Simulation summary

Formula & Symmetry & Functional & Magnetization M [Bohr magnetons per atom] \\
\hline
Hf3PtC & Cmcm & r²SCAN & 0.0 \\